Computed values

(100)-oriented BaGa$_{2}$O$_{3}$S surface [#44], top layer Ba$_{2}$O$_{2}$, then Ga$_{2}$S, from the bulk band edges | r2SCAN meta-GGA | E$_{vac}$ − E$_{VBM}$: 4.63 eV
(0001)-oriented barium fluoride phosphate surface [#176], top layer half a layer of Ba, then 3 O, from the bulk band edges | r2SCAN meta-GGA | E$_{vac}$ − E$_{VBM}$: 5.26 eV